Computed values

Crystal	Symmetry	System	Theory	Remark	Result
non-crystalline Ga-Zn oxide of metal composition Ga:Zn = 1:1	-	Zn atom (bonded to 4 O; 2.61 Å from the defect) at interstitial H (charge +1; as a hydroxyl; nearest metals Ga at 2.4 Å, Zn at 2.6 Å, Zn at 2.6 Å, Ga at 2.6 Å and Zn at 2.7 Å)	r2SCAN	such values missed their lab check; a learned potential made the glass; the sign means little, as η is near 1	quadrupole coupling C_Q of ⁶⁷Zn -18.5 MHz; field-gradient asymmetry η 0.96
SiH(CH3)3* dissociation to Si(CH3)3* + H* on CH3/Mo(110) with 7.1 CH3 species/nm²	-	cell cross-section 1.12 nm^2	optB88-vdW//rev-vdW-DF2	the same calculation in rev-vdW-DF2 missed its lab check on clean surfaces' barriers	activation barrier from the adsorbed reactant 0.61 eV
zircon (ZrSiO4)	-	complex formed by a La atom occupying a Zr lattice site and an O vacancy, net charge +1 e	r2SCAN	such values missed their lab check	initial-state O 1s binding-energy shift from the perfect crystal (one atom 2.3 Å from the defect's centre) 0.14 eV; initial-state O 1s binding-energy shift from the perfect crystal (mean over 2 atoms 2.5 Å from the defect's centre) -0.09 eV; initial-state O 1s binding-energy shift from the perfect crystal (mean over 2 atoms 2.6 Å from the defect's centre) -0.23 eV; initial-state O 1s binding-energy shift from the perfect crystal (mean over 2 atoms 3.2 Å from the defect's centre) 0.46 eV; initial-state O 1s binding-energy shift from the perfect crystal (mean over 2 atoms 3.3 Å from the defect's centre, the lower in value of 2 sorts there) -0.15 eV; initial-state O 1s binding-energy shift from the perfect crystal (mean over 2 atoms 3.3 Å from the defect's centre, the higher in value of 2 sorts there) 0.18 eV
nearest-neighbor C_Se–C_Se pair on opposite sides of a free-standing 2H-WSe2 monolayer	-	-	HSE06	not checked against measurements	binding energy (positive if they attract) (between neutral defects) 0.25 eV
polar orthorhombic (Pca21) Hf0.5Zr0.5O2 with La on 6.25% of the cation sites, Ce on 3.12% of the cation sites and compensating vacancies on 1.56% of the O sites	-	stress-free, one quasi-random Zr15Hf14La2CeO63 cell, uniform polarization reversal with the polar and spacer layers swapping roles	LDA	the same calculation in r2SCAN+rVV10 missed its lab check; real films switch at far lower fields	intrinsic coercive field from the path's steepest slope (forward) 8.2 MV/cm; intrinsic coercive field from the path's steepest slope (backward) 6.5 MV/cm
C2H6 on bare TiN(111) (Ti termination)	-	adsorbed without dissociation, 1.08/nm²	vdW-DF2	the same calculation in r2SCAN+rVV10 missed its lab check; at best metastable, as a reacted form is lower in r2SCAN+rVV10	adsorption energy (negative if bound) -0.16 eV
bare Co(0001)	-	surface Co atom (bonded to 9 Co, and to Cl of the adsorbate; 0.1 Å above the adsorbate-free surface's top heavy atom; one of 3 alike) beside the adsorbed product of the step MoO2Cl2 → MoO2Cl* + Cl*, coverage 1.19 per nm²	PBEsol ΔSCF on r2SCAN+rVV10 geometries	its lab check passed, but had no case like this; its calibration, in a metal, may not carry over; the product may have lower forms; about the mean of a spin-split line	core-level Co 2p3/2 binding energy (from the Fermi level, calibrated to one measured line) 778.13 eV
W(NtBu)2(NMe2)2 adsorbed on 4H-SiC(0001), with one H on each top Si atom	-	adsorbed without dissociation, 0.64/nm²	r2SCAN+rVV10	-	shortest nonbonded distance from adsorbate H to surface H 2.35 Å
copper (Cu)	#225	complex of two tungsten atoms replacing two copper atoms, supercell of 108 sites, pair distance 3.64 Å, ideal sites 3.57 Å apart, 4 shared host neighbours	r2SCAN	-	magnetic moment of W 0.00 μB
cubic gallium arsenide	-	complex formed by antisite As on the Ga sublattice and a B atom occupying a Ga lattice site, charge 0, Cs symmetry, atom: the defect's B, with 4 As as neighbours	r2SCAN	-	single-atom (Einstein) wavenumber (stiffest axis, with all other atoms held) 505 cm-1; single-atom (Einstein) wavenumber (middle axis, with all other atoms held) 484 cm-1; single-atom (Einstein) wavenumber (softest axis, with all other atoms held) 464 cm-1
cobalt disilicide (CoSi2)	#225	O at a vacancy trap on the Co sublattice, O at a site neighboring 2 Si	r2SCAN	-	Bader charge of O -1.64 e; Bader volume of O 12.2 Å³
non-crystalline In-Ga oxide of metal composition In:Ga = 2:1	-	In atom (bonded to 5 O; to 6 O without the defect; 2.40 Å from the defect) at an O vacancy (charge 0; the missing O was bonded to 2 In and 1 Ga; nearest metals Ga at 1.7 Å, In at 1.9 Å, In at 2.4 Å, In at 3.0 Å and Ga at 3.1 Å)	r2SCAN	not checked against measurements; a learned potential made the glass; with the core hole its sign may differ	initial-state In 1s binding-energy shift (relative to its element's mean in the defect-free film) 0.21 eV; initial-state In 1s binding-energy shift (relative to the same atom without the defect) 0.29 eV
surface-fluorinated monoclinic HfO2(-111) (F coverage: 18.3 atoms/nm²)	-	ligand transfer F* + B(OCH3)3 → OCH3* + BF(OCH3)2, which hands OCH3 to a top Hf atom (originally bonded to 5 F and 3 O), 1.31 nm^2 surface supercell	r2SCAN+rVV10	other bonds change too; the product has a lower form; the starting site has a lower form; the surface is metastable, as it has a lower form	zero-point correction to the reaction energy (from the separated reactants to the separated products) -0.01 eV
zincblende cadmium telluride	-	Re atom occupying a Cd lattice site	HSE06	spin-orbit coupling matters here, and is left out; less sure for a partly filled d or f shell	transition level above valence band (+1/0) 0.82 eV; transition level below conduction band (+1/0) 0.76 eV
theta-alumina	#12	Ru interstitial, in the lowest-lying minimum on its diffusion path	HSE06	the supercell may bias an open shell's anisotropy; not checked against measurements	lowest principal value of the elastic dipole (positive if it expands the crystal) (charge +1, Fermi level at the valence band top) 5.8 eV; middle principal value of the elastic dipole (positive if it expands the crystal) (charge +1, Fermi level at the valence band top) 17.2 eV; highest principal value of the elastic dipole (positive if it expands the crystal) (charge +1, Fermi level at the valence band top) 30.0 eV
quartz (silica)	#154	complex formed by a C atom occupying a Si lattice site and a F atom occupying an O lattice site, total magnetic moment 0 μB for q = +1 and 1 μB for q = 0, metastable configuration at q = +1	HSE06	it has rearranged away from the named sites	transition level above valence band (+1/0) 5.00 eV; transition level below conduction band (+1/0) 2.83 eV
the gas-phase reaction Mo((CH3)3CN)2(N(CH3)2)2 + SiH3OH → Mo((CH3)3CNH)((CH3)3CN)(N(CH3)2)2(OSiH3)	-	second reactant: a molecular model of a lone silanol, in its smallest model; surface modeled: silica	transition-state theory with Eckart tunneling on PW6B95-D3(BJ)//ωB97X-D3(BJ)	not checked against measurements	log10 of the rate constant in cm³ molecule⁻¹ s⁻¹ (100 °C, high-pressure limit) -18.2; log10 of the rate constant in cm³ molecule⁻¹ s⁻¹ (200 °C, high-pressure limit) -17.8; log10 of the rate constant in cm³ molecule⁻¹ s⁻¹ (300 °C, high-pressure limit) -17.4; log10 of the rate constant in cm³ molecule⁻¹ s⁻¹ (400 °C, high-pressure limit) -17.2
gaseous Li(dmae)	-	name: (2-dimethylaminoethoxo)lithium	G0W0@ωB97X-D3(BJ)//ωB97X-D3(BJ)	not checked against measurements	binding energy of occupied level 2 (counted from the highest, with levels of like energy grouped) 8.1 eV; binding energy of occupied level 3 (counted from the highest, with levels of like energy grouped) 9.9 eV; binding energy of occupied level 4 (counted from the highest, with levels of like energy grouped) 12.1 eV; binding energy of occupied level 5 (counted from the highest, with levels of like energy grouped) 12.4 eV; binding energy of occupied level 6 (counted from the highest, with levels of like energy grouped) 12.7 eV; binding energy of occupied level 7 (counted from the highest, with levels of like energy grouped) 13.8 eV
non-crystalline In-Zn oxide of metal composition In:Zn = 1:5	-	O atom (neighbours Zn at 1.89 Å (which has 4 O), Zn at 1.91 Å (4 O), Zn at 1.93 Å (4 O)), defect-free, melt-quenched sample 1, broadened by 1 eV, energy scale aligned to the experimental peak of ZnO	LAK with a full core hole on r2SCAN geometries	such values missed their lab check; a learned potential made the glass	onset of the O K-edge absorption (where the cross-section reaches 0.25 Mb) 531.51 eV; centroid of the O K-edge absorption (over 528 to 548 eV) 538.48 eV; peak energy of the O K-edge absorption (1st of 3 peaks) 534.0 eV; peak energy of the O K-edge absorption (2nd of 3 peaks) 536.2 eV; peak energy of the O K-edge absorption (3rd of 3 peaks) 542.0 eV
α-In2Se3-type GaInS3 monolayer ordered S-Ga-S-In-S upward	-	reversed polarity (4-fold metal at top), cell clamped to the polar one (4-fold metal at bottom)	r2SCAN+rVV10	not checked against measurements	energy relative to the polar form 557.60 meV per 5-atom cell; electrostatic potential step (vacuum above minus below) 1.371 V
WC	P-6m2	WC-type structure, in biaxial tension in (11-20), equal strains in the plane, free along its normal	RPBE	not checked against measurements; in r2SCAN an instability sets in before the peak	ideal biaxial strength (first peak of the true stress) 62.3 GPa; engineering biaxial strain at the peak stress 14 %
reaction MoCl5(SH)(g) + e⁻ → MoCl4(SH)⁻(g) + Cl(g)	-	-	CCSD(T)//ωB97X-D3(BJ)	not checked against measurements; some of this molecule's thresholds have a large triples correction	thermochemical threshold energy at 0 K -2.81 eV
isolated Ag adatom on Os(0001) at an A step (square microfacet)	-	-	transition-state theory on r2SCAN+rVV10	this method missed its lab check on barriers	rate per path of descending the step by a hop (25 °C) 4.6e+08 s⁻¹; rate per path of descending the step by a hop (100 °C) 2.3e+09 s⁻¹; rate per path of descending the step by a hop (250 °C) 1.4e+10 s⁻¹; rate per path of descending the step by a hop (400 °C) 3.8e+10 s⁻¹
zinc-blende GaP	F-43m	vacancy of P, net spin 0 μB at charge +3 and 1 μB at charge +2	DD-r2SCAN	one charge is never the lowest (negative U)	transition level above valence band (+3/+2) 0.24 eV; transition level below conduction band (+3/+2) 2.11 eV
LaF3(0001) surface	-	reaction La* + 3 F* + 2 PEt3(g) → La vacancy + LaF3(PEt3)2(g) at a top La atom (originally bonded to 9 F), 1.33 nm^2 surface supercell	r2SCAN+rVV10	not checked against measurements	overall reaction energy per atom removed 4.55 eV
Co(CH2CHCH2)(CO)3(ads) on (Co,Si)-terminated CoSi(100) with preadsorbed Co (20.5 nm⁻²)	-	cell cross-section 1.56 nm^2	rev-vdW-DF2	an adsorbed state may be short-lived; it may split as it lands	shortest bond from adsorbate Co to surface Co 2.38 Å; shortest bond from adsorbate C to surface Co 1.89 Å; shortest bond from adsorbate O to surface Co 1.95 Å; longest C-C bond length within the adsorbate 1.46 Å; longest Co-C bond length within the adsorbate 2.07 Å; longest C-O bond length within the adsorbate 1.29 Å
hydroxylated bixbyite In2O3(111) substrate with 3.4 × 10¹⁴ bridging OH groups/cm²	-	N atom (in H3N2; bonded to 2 H and N, and to In of the surface) of the adsorbed product of the step OH* + N2H4 → NHNH2* + H2O, areal coverage of 0.56 per square nanometer	r2SCAN+rVV10	the product may have lower forms	bond length N-H 1.02 Å; bond length N-N 1.46 Å; bond length N-In (to the surface) 2.39 Å; height above the adsorbate-free surface's top heavy atom 0.4 Å
the gas-phase dissociation BCl2(Me-amd) → BCl2 + Me-amd	-	Me-amd: N,N'-dimethylacetamidinato	CCSD(T)//ωB97X-D3(BJ)	not checked against measurements	bond dissociation energy at 0 K 5.35 eV
aqueous SiF2-NH in the ring SiF2NH(SiH2NH)	-	initial state, bond at the dash not yet attacked	B3LYP-D4/C-PCM	-	Si-N distance (bond to the leaving group) 1.693 Å
Hf(cyclo[CCHCHCHCH])CpCl2 adsorbed on Hf/N-terminated HfN(100)	-	-	rev-vdW-DF2	-	shortest bond from adsorbate Hf to surface N 2.29 Å; shortest bond from adsorbate Hf to surface Hf 3.10 Å; shortest bond from adsorbate C to surface Hf 2.34 Å; shortest bond from adsorbate Cl to surface Hf 2.53 Å; longest Hf-C bond length within the adsorbate 2.55 Å; longest C-C bond length within the adsorbate 1.46 Å
fluorinated wurtzite ZnO(10-10) (F coverage 11.9 nm⁻²)	-	C atom (bonded to 2 C and N) of intact adsorbed aniline, areal coverage of 0.75 per square nanometer	PBEsol ΔSCF on r2SCAN+rVV10 geometries	not checked against measurements; the surface is metastable, as it has a lower form; a bond of the surface opens	core-level C 1s binding-energy shift (relative to C bonded to N and 2 C in gaseous aniline) 0.75 eV
bare β-Si3N4(0001)	-	N atom (in C8H19N2Si; bonded to C and Si, and to Si of the surface; N-C 1.53 Å, N-Si 1.84 Å, N-surface Si 1.77 Å) of reacted SiH2(NHtBu)2 (split into C8H19N2Si (on N and Si), H (on Si) and 2 × H (on N)), coverage 0.67 per nm²	r2SCAN on r2SCAN+rVV10 geometries	the surface is metastable, as it has a lower form; other products may be lower	Bader charge of N (ground state) -1.84 e; Bader charge of N (with the core hole, counting its charge) -1.49 e; adsorbate's gain of Bader electrons with the core hole (which overstates the charge transfer) 0.28